We ran ωB97X-D3(BJ) on the ligand redistribution CuI(g) + Si₂H₆(g) → CuH(g) + SiH₃SiH₂I(g) and found that its Cu-I distance (reacting bond in the first reactant) is 2.37 Å, its Cu-I Mayer bond order (reacting bond in the first reactant) is 1.04, its Hirshfeld charge on the Cu in the first reactant is 0.36 e, its Si-H distance (reacting bond in the second reactant) is 1.49 Å, its Si-H Mayer bond order (reacting bond in the second reactant) is 0.95 and its Hirshfeld charge on the Si at the reaction site in the second reactant is 0.2 e. We ran ωB97X-D3(BJ) on the reactant complex (RC) of the silylation CuI(g) + Si₂H₆(g) → Cu(SiH₃)(g) + SiH₃I(g) (singlet state) and found that its Cu-I distance (bond that the reaction breaks) is 2.38 Å, its Cu-I Mayer bond order (bond that the reaction breaks) is 1.06, its Si-Si distance (bond that the reaction breaks) is 2.35 Å, its Si-Si Mayer bond order (bond that the reaction breaks) is 0.88, its Cu-Si distance (bond that the reaction forms) is 2.41 Å and its Cu-Si Mayer bond order (bond that the reaction forms) is 0.47.